Relaxed structures from a DFT study of Ru substituting for W at the coincidence interface of tetragonal WSi2(110) with N-terminated TiN(111)

They can include metastable forms and reference structures, such as a clean host or a free molecule. Learned potentials proposed many of the starting structures, and made any amorphous part.

A periodic cell (N36RuSi52Ti27W25), relaxed in r2SCAN with the first 30 atoms held:
141
Lattice="9.0291 0 0 4.4596 7.8509 0 0.211 0.8546 23.8092" pbc="T T T"
Ti 1.488 0.871 19.346
Ti 7.527 0.857 19.289
Ti 6.018 3.502 19.304
Ti 9.008 3.496 19.255
Ti 4.458 6.132 19.273
Ti 7.488 6.1 19.286
Ti 10.525 6.139 19.298
Ti 4.536 0.872 19.383
Ti 3.003 3.52 19.427
N 1.38 2.684 20.333
N 7.472 7.735 20.333
N 4.603 2.68 20.39
N 3.004 5.223 20.354
N 8.992 5.24 20.44
N 4.514 7.879 20.362
N 10.48 7.886 20.368
N 7.53 2.649 20.507
N 6.009 5.255 20.503
W 7.517 4.397 21.996
Si 5.136 3.008 22.128
Si 9.947 2.996 22.067
Si 9.708 5.662 22.109
Si 7.502 7.181 22.072
Si 7.518 1.8 22.158
Si 5.261 5.669 22.156
W 2.986 4.462 22.406
W 5.163 8.274 22.364
W 9.798 8.267 22.392
Si 12.005 7.001 22.517
Si 2.984 1.752 22.559
Si 8.377 4.156 0.608
W 8.415 1.562 0.74
Si 6.182 2.878 0.673
Si 10.658 2.887 0.746
W 6.139 5.47 0.739
Si 8.401 6.767 0.742
Si 1.644 0.238 0.818
Si 6.171 0.259 0.753
W 3.925 1.565 0.812
Si 3.898 4.163 0.758
W 10.64 5.476 0.815
Si 3.888 6.799 0.791
Si 2.8 0.909 3.031
Si 7.312 0.913 2.999
Si 5.032 2.208 3.036
Si 9.527 2.206 3.011
W 2.765 3.51 3.043
W 7.279 3.515 3.019
Si 5.03 4.828 2.995
Si 9.526 4.822 3.02
Si 7.25 6.116 3.001
Si 11.751 6.118 3.027
W 4.992 7.44 3.042
W 9.505 7.445 3.043
Si 1.648 0.242 5.29
Si 6.159 0.236 5.285
W 3.904 1.558 5.314
W 8.416 1.555 5.306
Si 1.644 2.864 5.3
Si 6.166 2.865 5.284
Si 3.869 4.157 5.287
Si 8.391 4.157 5.293
W 6.135 5.471 5.291
W 10.647 5.467 5.311
Si 3.868 6.788 5.289
Si 8.396 6.79 5.279
Si 5 4.819 7.518
Si 7.262 6.138 7.502
W 4.984 7.439 7.546
Si 2.783 0.892 7.588
Si 7.286 0.892 7.562
Si 5.02 2.195 7.59
Si 9.538 2.204 7.585
W 2.756 3.511 7.617
W 7.272 3.512 7.595
Si 9.52 4.816 7.632
Si 11.752 6.112 7.579
W 9.491 7.421 7.563
Ru 6.071 5.508 9.608
W 3.938 1.509 9.839
W 8.423 1.485 9.805
Si 6.169 2.785 9.832
Si 3.899 4.17 9.825
Si 3.865 6.81 9.78
Si 8.364 6.802 9.819
Si 6.098 8.036 9.824
Si 10.624 8.057 9.832
Si 8.234 4.269 9.905
W 10.616 5.505 9.888
Si 1.687 2.769 9.96
Si 5.362 4.912 11.723
W 9.375 3.543 11.976
W 3.044 3.634 12.116
Si 8.205 1.187 12.172
Si 4.354 0.9 12.273
Si 10.46 6.133 12.263
N 10.284 7.805 12.973
N 4.492 2.453 13.236
N 7.662 2.551 13.195
N 9.143 5.272 13.175
N 11.879 5.416 13.217
N 1.567 2.584 13.327
N 6.003 5.237 13.254
N 7.587 7.938 13.287
N 4.392 7.966 13.298
Ti 7.558 4.33 14.224
Ti 6.037 7.075 14.249
Ti 6.035 1.806 14.45
Ti 4.46 4.342 14.376
Ti 2.955 1.786 14.464
Ti 9.138 1.796 14.543
Ti 10.57 4.352 14.495
Ti 8.948 6.959 14.488
Ti 12.076 6.969 14.456
N 4.547 0.879 15.646
N 7.528 0.891 15.621
N 6.031 3.508 15.565
N 9.005 3.542 15.639
N 4.49 6.133 15.573
N 7.478 6.107 15.564
N 1.548 0.847 15.657
N 3.043 3.515 15.676
N 10.517 6.141 15.666
Ti 7.519 2.632 16.837
Ti 8.986 5.248 16.814
Ti 6.023 5.251 16.757
Ti 1.546 2.629 16.877
Ti 4.517 2.626 16.864
Ti 2.975 5.253 16.867
Ti 4.464 7.881 16.862
Ti 7.49 7.873 16.853
Ti 10.524 7.868 16.878
N 7.487 4.382 18.047
N 5.992 6.971 18.034
N 3.028 1.76 18.107
N 6.03 1.768 18.07
N 9.032 1.764 18.061
N 4.514 4.374 18.057
N 10.519 4.379 18.065
N 8.992 6.983 18.057
N 12.009 6.988 18.099

A periodic cell (N36RuSi52Ti27W25), relaxed in r2SCAN with the first 30 atoms held:
141
Lattice="9.0291 0 0 4.4596 7.8509 0 0.211 0.8546 23.8092" pbc="T T T"
Ti 1.488 0.871 19.346
Ti 7.527 0.857 19.289
Ti 6.018 3.502 19.304
Ti 9.008 3.496 19.255
Ti 4.458 6.132 19.273
Ti 7.488 6.1 19.286
Ti 10.525 6.139 19.298
Ti 4.536 0.872 19.383
Ti 3.003 3.52 19.427
N 1.38 2.684 20.333
N 7.472 7.735 20.333
N 4.603 2.68 20.39
N 3.004 5.223 20.354
N 8.992 5.24 20.44
N 4.514 7.879 20.362
N 10.48 7.886 20.368
N 7.53 2.649 20.507
N 6.009 5.255 20.503
W 7.517 4.397 21.996
Si 5.136 3.008 22.128
Si 9.947 2.996 22.067
Si 9.708 5.662 22.109
Si 7.502 7.181 22.072
Si 7.518 1.8 22.158
Si 5.261 5.669 22.156
W 2.986 4.462 22.406
W 5.163 8.274 22.364
W 9.798 8.267 22.392
Si 12.005 7.001 22.517
Si 2.984 1.752 22.559
Si 8.38 4.163 0.61
W 8.417 1.568 0.74
Si 6.184 2.884 0.673
Si 10.66 2.893 0.747
W 6.142 5.477 0.74
Si 8.403 6.773 0.743
Si 1.647 0.244 0.818
Si 6.173 0.265 0.752
W 3.928 1.57 0.811
Si 3.901 4.169 0.758
W 10.643 5.482 0.816
Si 3.889 6.805 0.791
Si 2.805 0.919 3.031
Si 7.318 0.924 2.999
Si 5.037 2.219 3.035
Si 9.532 2.216 3.009
W 2.769 3.519 3.042
W 7.283 3.527 3.017
Si 5.035 4.838 2.998
Si 9.532 4.832 3.021
Si 7.256 6.127 3.004
Si 11.757 6.128 3.027
W 4.998 7.448 3.041
W 9.512 7.456 3.043
Si 6.17 0.25 5.285
Si 1.657 0.254 5.29
W 3.913 1.573 5.311
W 8.424 1.569 5.295
Si 1.651 2.877 5.304
Si 6.173 2.881 5.287
Si 3.876 4.17 5.288
Si 8.399 4.173 5.293
W 6.143 5.486 5.295
W 10.657 5.479 5.31
Si 3.878 6.799 5.292
Si 8.407 6.804 5.28
Si 5.007 4.835 7.541
Si 7.28 6.163 7.513
W 4.983 7.476 7.541
Si 2.798 0.91 7.586
Si 7.304 0.91 7.55
Si 5.03 2.21 7.586
Si 9.536 2.216 7.579
W 2.739 3.509 7.627
W 7.292 3.515 7.582
Si 9.534 4.831 7.632
Si 11.765 6.134 7.58
W 9.526 7.452 7.565
W 6.098 5.523 9.648
Ru 8.416 1.445 9.77
W 3.956 1.513 9.847
Si 6.175 2.864 9.809
Si 3.904 4.179 9.85
Si 3.891 6.809 9.794
Si 8.377 6.803 9.85
Si 6.132 8.058 9.802
Si 10.639 8.075 9.82
Si 8.287 4.3 9.889
W 10.647 5.522 9.887
Si 1.715 2.785 9.957
Si 5.318 4.924 11.794
W 9.378 3.532 11.941
Si 8.292 1.228 12.105
W 3.048 3.622 12.135
Si 4.344 0.877 12.275
Si 10.445 6.122 12.264
N 10.258 7.784 12.977
N 4.487 2.435 13.24
N 7.65 2.542 13.157
N 9.134 5.24 13.169
N 11.861 5.408 13.224
N 1.559 2.575 13.334
N 5.994 5.232 13.316
N 7.572 7.928 13.293
N 4.386 7.966 13.251
Ti 7.545 4.314 14.237
Ti 6.027 7.068 14.252
Ti 6.029 1.798 14.435
Ti 4.448 4.335 14.38
Ti 12.069 6.971 14.441
Ti 2.944 1.779 14.462
Ti 9.12 1.788 14.537
Ti 10.56 4.342 14.495
Ti 8.938 6.959 14.495
N 4.54 0.87 15.647
N 7.521 0.884 15.611
N 6.023 3.495 15.57
N 8.997 3.533 15.636
N 4.478 6.133 15.575
N 7.473 6.1 15.57
N 1.538 0.841 15.654
N 3.036 3.509 15.679
N 10.51 6.136 15.662
Ti 7.519 2.624 16.834
Ti 6.018 5.245 16.76
Ti 8.982 5.24 16.812
Ti 1.534 2.624 16.877
Ti 4.514 2.616 16.863
Ti 2.97 5.252 16.867
Ti 4.457 7.878 16.861
Ti 7.483 7.867 16.855
Ti 10.521 7.861 16.874
N 7.485 4.378 18.047
N 5.988 6.969 18.034
N 3.025 1.756 18.105
N 6.027 1.764 18.069
N 9.029 1.761 18.062
N 4.51 4.369 18.058
N 10.516 4.377 18.065
N 8.989 6.979 18.054
N 12.007 6.986 18.099

A periodic cell (N36RuSi52Ti27W25), relaxed in r2SCAN with the first 30 atoms held:
141
Lattice="9.0291 0 0 4.4596 7.8509 0 0.211 0.8546 23.8092" pbc="T T T"
Ti 1.488 0.871 19.346
Ti 7.527 0.857 19.289
Ti 6.018 3.502 19.304
Ti 9.008 3.496 19.255
Ti 4.458 6.132 19.273
Ti 7.488 6.1 19.286
Ti 10.525 6.139 19.298
Ti 4.536 0.872 19.383
Ti 3.003 3.52 19.427
N 1.38 2.684 20.333
N 7.472 7.735 20.333
N 4.603 2.68 20.39
N 3.004 5.223 20.354
N 8.992 5.24 20.44
N 4.514 7.879 20.362
N 10.48 7.886 20.368
N 7.53 2.649 20.507
N 6.009 5.255 20.503
W 7.517 4.397 21.996
Si 5.136 3.008 22.128
Si 9.947 2.996 22.067
Si 9.708 5.662 22.109
Si 7.502 7.181 22.072
Si 7.518 1.8 22.158
Si 5.261 5.669 22.156
W 2.986 4.462 22.406
W 5.163 8.274 22.364
W 9.798 8.267 22.392
Si 12.005 7.001 22.517
Si 2.984 1.752 22.559
Si 8.379 4.16 0.609
W 8.416 1.565 0.74
Si 6.183 2.881 0.675
Si 10.659 2.89 0.747
W 6.141 5.474 0.739
Si 8.402 6.77 0.743
Si 1.645 0.241 0.819
Si 6.172 0.263 0.753
W 3.926 1.568 0.81
Si 3.9 4.167 0.758
W 10.641 5.479 0.816
Si 3.888 6.802 0.792
Si 2.802 0.914 3.031
Si 7.315 0.919 3.001
Si 5.034 2.213 3.035
Si 9.529 2.212 3.01
W 2.766 3.515 3.041
W 7.28 3.521 3.018
Si 5.032 4.833 2.997
Si 9.528 4.827 3.023
Si 7.253 6.122 3.003
Si 11.755 6.124 3.028
W 4.995 7.445 3.042
W 9.508 7.45 3.042
Si 1.651 0.246 5.294
Si 6.167 0.241 5.284
W 3.907 1.565 5.311
W 8.419 1.56 5.298
Si 1.646 2.87 5.299
Si 6.169 2.873 5.287
Si 3.874 4.166 5.29
Si 8.391 4.162 5.296
W 6.138 5.477 5.291
W 10.651 5.473 5.314
Si 3.876 6.792 5.296
Si 8.399 6.795 5.276
Si 5.004 4.824 7.54
Si 7.273 6.149 7.509
W 4.99 7.466 7.549
Si 2.787 0.898 7.572
Si 7.297 0.899 7.555
Si 5.021 2.2 7.579
Si 9.547 2.21 7.589
W 2.758 3.498 7.613
W 7.277 3.494 7.596
Si 9.529 4.821 7.62
Si 11.762 6.121 7.592
W 9.5 7.446 7.556
W 6.106 5.492 9.642
Ru 3.957 1.466 9.819
W 8.429 1.498 9.805
Si 3.897 4.176 9.836
Si 3.889 6.8 9.824
Si 8.356 6.785 9.809
Si 6.102 8.036 9.85
Si 10.656 8.058 9.78
Si 1.712 2.757 9.945
Si 6.164 2.84 9.868
Si 8.286 4.247 9.89
W 10.616 5.514 9.883
Si 5.334 4.91 11.794
W 9.383 3.528 11.976
W 3.06 3.654 12.132
Si 4.337 0.891 12.248
Si 8.202 1.18 12.171
Si 10.445 6.129 12.25
N 10.26 7.808 12.93
N 4.495 2.436 13.198
N 7.662 2.553 13.19
N 9.137 5.258 13.171
N 11.86 5.429 13.228
N 1.566 2.578 13.321
N 6.006 5.237 13.319
N 7.575 7.935 13.259
N 4.388 7.963 13.301
Ti 7.559 4.328 14.239
Ti 6.032 7.072 14.251
Ti 6.036 1.805 14.443
Ti 4.46 4.345 14.377
Ti 2.956 1.783 14.462
Ti 9.14 1.792 14.537
Ti 10.575 4.35 14.49
Ti 8.939 6.96 14.476
Ti 12.072 6.96 14.461
N 4.545 0.876 15.636
N 7.525 0.89 15.619
N 6.026 3.5 15.57
N 9.006 3.54 15.641
N 4.482 6.132 15.58
N 7.478 6.109 15.569
N 1.548 0.844 15.655
N 3.044 3.513 15.672
N 10.509 6.141 15.662
Ti 7.514 2.625 16.839
Ti 6.022 5.249 16.76
Ti 8.984 5.25 16.814
Ti 1.542 2.628 16.875
Ti 4.511 2.622 16.863
Ti 2.968 5.247 16.867
Ti 4.46 7.887 16.862
Ti 7.49 7.872 16.85
Ti 10.52 7.868 16.877
N 7.487 4.381 18.047
N 5.991 6.971 18.034
N 3.026 1.758 18.105
N 6.027 1.766 18.07
N 9.029 1.764 18.063
N 4.512 4.372 18.057
N 10.517 4.379 18.067
N 8.989 6.982 18.055
N 12.008 6.988 18.097

A periodic cell (N36RuSi52Ti27W25), relaxed in r2SCAN with the first 30 atoms held:
141
Lattice="9.0291 0 0 4.4596 7.8509 0 0.211 0.8546 23.8092" pbc="T T T"
Ti 1.488 0.871 19.346
Ti 7.527 0.857 19.289
Ti 6.018 3.502 19.304
Ti 9.008 3.496 19.255
Ti 4.458 6.132 19.273
Ti 7.488 6.1 19.286
Ti 10.525 6.139 19.298
Ti 4.536 0.872 19.383
Ti 3.003 3.52 19.427
N 1.38 2.684 20.333
N 7.472 7.735 20.333
N 4.603 2.68 20.39
N 3.004 5.223 20.354
N 8.992 5.24 20.44
N 4.514 7.879 20.362
N 10.48 7.886 20.368
N 7.53 2.649 20.507
N 6.009 5.255 20.503
W 7.517 4.397 21.996
Si 5.136 3.008 22.128
Si 9.947 2.996 22.067
Si 9.708 5.662 22.109
Si 7.502 7.181 22.072
Si 7.518 1.8 22.158
Si 5.261 5.669 22.156
W 2.986 4.462 22.406
W 5.163 8.274 22.364
W 9.798 8.267 22.392
Si 12.005 7.001 22.517
Si 2.984 1.752 22.559
Si 8.378 4.155 0.611
W 8.416 1.559 0.735
Si 6.181 2.876 0.677
Si 10.657 2.884 0.747
W 6.139 5.469 0.735
Si 8.399 6.765 0.742
Si 1.645 0.236 0.819
Si 6.172 0.258 0.754
W 3.926 1.563 0.807
Si 3.899 4.162 0.759
W 10.639 5.473 0.81
Si 3.886 6.796 0.793
Si 2.798 0.903 3.033
Si 7.311 0.907 3.002
Si 5.032 2.204 3.039
Si 9.529 2.202 3.012
W 2.764 3.505 3.034
W 7.278 3.511 3.009
Si 5.028 4.823 2.998
Si 9.525 4.817 3.022
Si 7.252 6.113 3.004
Si 11.753 6.114 3.029
W 4.992 7.434 3.035
W 9.506 7.44 3.033
Si 1.649 0.233 5.296
Si 6.162 0.227 5.287
W 3.905 1.547 5.298
W 8.417 1.545 5.283
Si 1.642 2.854 5.305
Si 6.166 2.858 5.291
Si 3.869 4.149 5.295
Si 8.392 4.151 5.296
W 6.134 5.465 5.275
W 10.646 5.459 5.296
Si 3.867 6.777 5.296
Si 8.395 6.781 5.28
Si 4.996 4.806 7.532
Si 7.268 6.13 7.507
W 4.973 7.44 7.525
W 9.501 7.414 7.545
Si 2.78 0.882 7.597
Si 7.286 0.882 7.558
Si 5.022 2.18 7.587
Si 9.542 2.199 7.59
W 2.75 3.489 7.594
W 7.282 3.491 7.557
Si 9.524 4.798 7.637
Si 11.752 6.095 7.594
W 6.087 5.488 9.63
W 3.939 1.487 9.839
W 8.417 1.477 9.77
Si 6.178 2.815 9.828
Si 3.908 4.127 9.848
Si 3.871 6.793 9.806
Si 8.347 6.773 9.833
Si 6.091 8.023 9.85
Si 10.633 8.043 9.811
Si 8.242 4.263 9.931
W 10.618 5.468 9.895
Si 1.687 2.703 9.989
Ru 9.363 3.508 11.796
Si 5.334 4.949 11.791
Si 8.285 1.227 12.146
W 3.04 3.607 12.167
Si 4.351 0.876 12.253
Si 10.405 6.123 12.265
N 10.262 7.79 12.982
N 4.499 2.452 13.205
N 7.687 2.552 13.181
N 9.143 5.266 13.223
N 11.842 5.406 13.206
N 6.005 5.247 13.321
N 7.583 7.943 13.302
N 4.414 7.977 13.29
N 1.608 2.638 13.381
Ti 7.582 4.338 14.232
Ti 4.445 4.352 14.341
Ti 6.02 7.074 14.259
Ti 6.021 1.802 14.43
Ti 12.064 6.974 14.434
Ti 2.988 1.754 14.491
Ti 9.17 1.823 14.531
Ti 10.541 4.358 14.488
Ti 8.941 6.977 14.495
N 7.527 0.895 15.612
N 6.03 3.499 15.561
N 9.002 3.543 15.643
N 4.484 6.14 15.573
N 7.482 6.106 15.573
N 1.548 0.853 15.66
N 4.553 0.886 15.652
N 3.049 3.524 15.671
N 10.522 6.151 15.662
Ti 7.54 2.633 16.83
Ti 6.026 5.247 16.756
Ti 9.001 5.246 16.813
Ti 1.538 2.638 16.877
Ti 4.524 2.629 16.867
Ti 2.992 5.269 16.877
Ti 4.467 7.891 16.859
Ti 7.492 7.878 16.851
Ti 10.522 7.873 16.875
N 7.489 4.382 18.043
N 5.99 6.972 18.032
N 3.034 1.762 18.108
N 6.036 1.774 18.067
N 9.035 1.766 18.063
N 4.516 4.375 18.058
N 10.524 4.385 18.07
N 8.994 6.985 18.06
N 12.011 6.995 18.097

A periodic cell (N36RuSi52Ti27W25), relaxed in r2SCAN with the first 30 atoms held:
141
Lattice="9.0291 0 0 4.4596 7.8509 0 0.211 0.8546 23.8092" pbc="T T T"
Ti 1.488 0.871 19.346
Ti 7.527 0.857 19.289
Ti 6.018 3.502 19.304
Ti 9.008 3.496 19.255
Ti 4.458 6.132 19.273
Ti 7.488 6.1 19.286
Ti 10.525 6.139 19.298
Ti 4.536 0.872 19.383
Ti 3.003 3.52 19.427
N 1.38 2.684 20.333
N 7.472 7.735 20.333
N 4.603 2.68 20.39
N 3.004 5.223 20.354
N 8.992 5.24 20.44
N 4.514 7.879 20.362
N 10.48 7.886 20.368
N 7.53 2.649 20.507
N 6.009 5.255 20.503
W 7.517 4.397 21.996
Si 5.136 3.008 22.128
Si 9.947 2.996 22.067
Si 9.708 5.662 22.109
Si 7.502 7.181 22.072
Si 7.518 1.8 22.158
Si 5.261 5.669 22.156
W 2.986 4.462 22.406
W 5.163 8.274 22.364
W 9.798 8.267 22.392
Si 12.005 7.001 22.517
Si 2.984 1.752 22.559
Si 8.38 4.157 0.608
W 8.417 1.562 0.739
Si 1.631 2.887 0.747
Si 6.184 2.878 0.675
W 6.142 5.471 0.738
Si 8.403 6.767 0.742
Si 1.647 0.238 0.819
Si 6.173 0.26 0.753
W 3.928 1.565 0.81
Si 3.901 4.164 0.758
W 10.642 5.476 0.814
Si 3.89 6.799 0.791
Si 2.804 0.909 3.033
Si 7.316 0.914 3
Si 5.036 2.209 3.037
Si 9.531 2.207 3.009
W 2.769 3.509 3.04
W 7.283 3.517 3.017
Si 5.034 4.828 2.995
Si 9.531 4.822 3.02
Si 7.255 6.118 3.002
Si 11.757 6.119 3.024
W 4.996 7.439 3.041
W 9.51 7.447 3.039
Si 1.651 0.24 5.295
Si 6.168 0.237 5.283
W 3.911 1.558 5.315
W 8.42 1.556 5.297
Si 1.649 2.861 5.298
Si 6.173 2.869 5.285
Si 3.877 4.157 5.29
Si 8.396 4.158 5.298
W 6.141 5.472 5.288
W 10.654 5.465 5.304
Si 3.875 6.786 5.294
Si 8.401 6.79 5.273
Si 5.009 4.818 7.537
Si 7.274 6.144 7.504
W 4.968 7.45 7.547
Si 2.787 0.889 7.589
Si 7.296 0.891 7.553
Si 5.036 2.193 7.595
Si 9.551 2.205 7.59
W 2.753 3.507 7.608
W 7.308 3.509 7.598
Si 9.545 4.814 7.602
Si 11.762 6.111 7.576
W 9.516 7.415 7.552
W 6.095 5.513 9.64
W 3.954 1.485 9.831
W 8.418 1.495 9.8
Si 3.914 4.149 9.817
Si 3.89 6.81 9.826
Si 8.338 6.799 9.789
Si 10.637 8.072 9.79
Si 6.169 2.836 9.879
Si 8.263 4.251 9.9
Ru 10.634 5.553 9.894
Si 6.099 8.048 9.86
Si 1.706 2.726 9.95
Si 5.304 4.959 11.788
W 9.391 3.548 11.957
W 3.044 3.626 12.098
Si 8.211 1.192 12.166
Si 10.466 6.099 12.235
Si 4.345 0.887 12.258
N 10.273 7.778 12.921
N 4.483 2.447 13.229
N 7.676 2.559 13.187
N 9.136 5.27 13.154
N 11.86 5.422 13.212
N 1.554 2.579 13.33
N 5.993 5.239 13.314
N 7.579 7.936 13.289
N 4.388 7.967 13.298
Ti 7.554 4.334 14.236
Ti 6.035 7.071 14.258
Ti 6.027 1.811 14.448
Ti 4.453 4.338 14.376
Ti 2.95 1.781 14.462
Ti 10.566 4.349 14.496
Ti 8.946 6.952 14.472
Ti 12.074 6.971 14.455
Ti 9.129 1.79 14.551
N 4.546 0.876 15.639
N 7.52 0.891 15.619
N 6.025 3.502 15.568
N 9.002 3.543 15.638
N 4.481 6.133 15.579
N 7.479 6.109 15.568
N 1.545 0.847 15.66
N 3.04 3.513 15.674
N 10.511 6.14 15.661
Ti 7.519 2.63 16.837
Ti 8.981 5.248 16.815
Ti 6.018 5.25 16.76
Ti 7.492 7.873 16.849
Ti 1.541 2.633 16.877
Ti 4.51 2.624 16.862
Ti 2.969 5.252 16.868
Ti 4.46 7.882 16.861
Ti 10.521 7.869 16.874
N 7.486 4.382 18.048
N 5.992 6.971 18.034
N 3.026 1.759 18.107
N 6.027 1.768 18.068
N 9.029 1.763 18.064
N 4.511 4.373 18.057
N 10.516 4.38 18.067
N 8.991 6.983 18.055
N 12.007 6.989 18.099

A periodic cell (N36RuSi52Ti27W25), relaxed in r2SCAN with the first 30 atoms held:
141
Lattice="9.0291 0 0 4.4596 7.8509 0 0.211 0.8546 23.8092" pbc="T T T"
Ti 1.488 0.871 19.346
Ti 7.527 0.857 19.289
Ti 6.018 3.502 19.304
Ti 9.008 3.496 19.255
Ti 4.458 6.132 19.273
Ti 7.488 6.1 19.286
Ti 10.525 6.139 19.298
Ti 4.536 0.872 19.383
Ti 3.003 3.52 19.427
N 1.38 2.684 20.333
N 7.472 7.735 20.333
N 4.603 2.68 20.39
N 3.004 5.223 20.354
N 8.992 5.24 20.44
N 4.514 7.879 20.362
N 10.48 7.886 20.368
N 7.53 2.649 20.507
N 6.009 5.255 20.503
W 7.517 4.397 21.996
Si 5.136 3.008 22.128
Si 9.947 2.996 22.067
Si 9.708 5.662 22.109
Si 7.502 7.181 22.072
Si 7.518 1.8 22.158
Si 5.261 5.669 22.156
W 2.986 4.462 22.406
W 5.163 8.274 22.364
W 9.798 8.267 22.392
Si 12.005 7.001 22.517
Si 2.984 1.752 22.559
Si 8.385 4.154 0.612
W 8.423 1.558 0.735
Si 1.635 2.883 0.748
Si 6.189 2.874 0.677
W 6.147 5.467 0.734
Si 8.407 6.764 0.743
Si 1.652 0.234 0.82
Si 6.178 0.257 0.753
W 3.933 1.562 0.808
Si 3.907 4.161 0.758
W 10.647 5.472 0.812
Si 3.894 6.795 0.793
Si 2.812 0.901 3.034
Si 7.325 0.905 3.002
Si 5.046 2.201 3.037
Si 9.542 2.199 3.012
W 2.778 3.503 3.035
W 7.292 3.509 3.01
Si 5.041 4.821 2.998
Si 9.539 4.815 3.023
Si 7.265 6.111 3.004
Si 11.767 6.112 3.028
W 5.005 7.432 3.036
W 9.519 7.439 3.034
Si 1.669 0.229 5.297
Si 6.183 0.225 5.287
W 3.924 1.544 5.3
W 8.437 1.542 5.288
Si 1.662 2.85 5.303
Si 6.184 2.854 5.284
Si 3.89 4.146 5.295
Si 8.412 4.148 5.296
W 6.154 5.461 5.278
W 10.668 5.456 5.296
Si 3.889 6.774 5.299
Si 8.415 6.777 5.279
Si 5.029 4.804 7.532
Si 7.296 6.13 7.508
W 5 7.437 7.538
W 9.529 7.407 7.539
Si 2.806 0.877 7.601
Si 7.313 0.875 7.559
Si 5.047 2.172 7.589
Si 9.57 2.19 7.594
W 2.774 3.489 7.59
W 7.309 3.482 7.56
Si 9.555 4.799 7.623
Si 11.777 6.094 7.594
W 6.119 5.476 9.64
W 3.972 1.487 9.83
W 8.44 1.493 9.799
Si 6.19 2.812 9.837
Si 3.95 4.122 9.805
Si 3.905 6.789 9.817
Si 8.383 6.771 9.84
Si 10.654 8.043 9.808
Si 8.301 4.216 9.862
W 10.645 5.468 9.914
Si 6.13 8.032 9.866
Si 1.722 2.737 10.01
Si 5.282 4.959 11.781
Ru 3.222 3.695 11.993
W 9.359 3.507 12.051
Si 8.18 1.174 12.155
Si 4.363 0.907 12.265
Si 10.479 6.121 12.284
N 10.293 7.803 12.988
N 4.513 2.453 13.236
N 7.653 2.567 13.165
N 9.127 5.278 13.188
N 1.538 2.641 13.297
N 5.965 5.244 13.309
N 11.834 5.407 13.286
N 4.377 7.973 13.301
N 7.577 7.955 13.283
Ti 7.563 4.353 14.207
Ti 6.047 7.092 14.242
Ti 2.937 1.834 14.426
Ti 6.04 1.814 14.441
Ti 4.441 4.357 14.394
Ti 10.543 4.377 14.539
Ti 8.944 6.971 14.488
Ti 12.076 7.003 14.47
Ti 9.093 1.78 14.565
N 4.546 0.892 15.642
N 7.518 0.897 15.634
N 6.01 3.515 15.566
N 8.986 3.548 15.639
N 4.479 6.133 15.579
N 7.466 6.117 15.564
N 1.542 0.86 15.65
N 3.031 3.514 15.67
N 10.507 6.153 15.671
Ti 7.503 2.648 16.829
Ti 6.015 5.261 16.767
Ti 8.959 5.259 16.83
Ti 7.482 7.888 16.841
Ti 1.54 2.64 16.868
Ti 4.491 2.625 16.86
Ti 2.956 5.243 16.861
Ti 4.458 7.877 16.85
Ti 10.52 7.877 16.876
N 5.989 6.979 18.035
N 3.018 1.766 18.105
N 6.019 1.773 18.069
N 9.024 1.765 18.057
N 4.508 4.378 18.057
N 7.48 4.385 18.057
N 10.508 4.381 18.07
N 8.986 6.991 18.055
N 12.008 6.991 18.101
